## IrRu (P-3m1, No. 164), under biaxial strain of -2% in the (0001) plane
r2SCAN meta-GGA results
length of lattice vector a: 2.669 Å
c lattice constant: 8.798 Å
crystal density: 17.95 g/cm³
mean nearest-neighbour distance: 2.638 Å
d_min(Ir–first shell): 2.669 Å
longest Ir bond length in the first coordination shell: 2.774 Å

## Ba4AsTe3 (Pm-3m, No. 221), keeping the Ba4AsSe3 lattice
r2SCAN meta-GGA results
incompressibility: 56 GPa